crystal & system & functional & remark & work function after adsorption [eV] \\
\hline
bare CoSi2(111), ending in a Si-Co-Si trilayer & reacted HI (split into I (on Co and Si) and H (on Co)), coverage 0.91 per nm² & r2SCAN on r2SCAN+rVV10 geometries & other products may be lower & 5.06 \\